When O (space group Cmcm) (started as P-1) is calculated with optB88-vdW, the shear modulus (Hill average) is 7.42 GPa, the Young's modulus (Hill average) is 19.85 GPa, the energy relative to the Cmcm structure is 0.02 meV/atom and the Poisson's ratio (Hill average) is 0.337.
We ran DFT-PBEsol on AsSn$_2$Ti$_6$ (space group P$\bar{6}$2m) and found that its density of states within about 0.2 eV of the Fermi level is 0.703 states/eV per atom, its shear modulus (Hill average) is 48.66 GPa, its Young's modulus (Hill average) is 129.5 GPa, its elastic constant C11 is 198.3 GPa, its elastic constant C12 is 88.56 GPa and its elastic constant C13 is 112.5 GPa.